We ran PBEsol on HSE06 geometries on the (Zn_Si–Ge_Si) defect complex in diamond cubic silicon (charge 0, spin 1, about Cs symmetry, nucleus: Si with 4 Si at 2.36 Å, 3.83 Å from the atom with the most spin, mean of 2 alike) (remark: the ground state is unsure) and found that its spin-up minus spin-down electron count in the atom's Voronoi cell is 0.031 electrons.